Calculations on orthorhombic ordered HfNi$_4$As$_{1.5}$P$_{0.5}$ (Amm2) with revTPSS (remark: doubtful: it includes the strain energy of another functional's geometry) yield an energy of mixing from HfNi4As2 and HfNi4P2 in the P42/mnm structure of 3.557 meV/atom.